{"compound": "MgZr3", "space_group": "I4/mmm", "system": "-1.5% isotropic strain within the (001) plane", "method": "DFT (r2SCAN)", "relative change in the (001) interplanar spacing [%]": 1.237}
{"compound": "CsSnO6I", "space_group": "P312", "method": "mBEEF", "theoretical minimum vertical band gap [eV]": 3.020}
{"compound": "Co2AlSi2", "space_group": "P-3m1", "system": "+3% biaxial strain in the (0001) plane", "method": "DFT-PBEsol", "remark": "without LO-TO splitting", "ω_max(Γ) [cm⁻¹]": 449}
{"compound": "Cs2Pd3Se4", "space_group": "Fmmm", "method": "SevenNet-l3i5 (machine-learned potential)", "remark": "without LO-TO splitting", "ω_max(Γ) [cm⁻¹]": 211}